Al₂PtFe [P4/mmm], (101) surface
functional: r2SCAN
electron work function: 4.48 eV

ScGaAl2 [P4/mmm], (112) surface
functional: r2SCAN
electron work function: 3.94 eV